formula; space group; method; remark; formation energy per atom [eV atom⁻¹]
CuGeSiP3; Cm; HSE06 hybrid DFT; doubtful: it includes the strain energy of another functional's geometry; -0.19